DFT results

formula; case; method; remark; shortest Ru–Ru bond [Å]; maximum Ru–Ru bond length [Å]; length of the Ru-N bond to the adsorbed species [Å]
Ru(0001), with a quarter layer of O in hcp hollows (2×2); "surface Ru atom (bonded to 9 Ru, and to N of the adsorbate; 1.1 Å below the adsorbate-free surface's top heavy atom; one of 2 alike) beside intact adsorbed Sn(NMe2)4, coverage 0.99 per nm²"; r²SCAN+rVV10; "at best metastable, as a reacted form is lower; a bond of the surface opens"; 2.63; 2.76; 2.23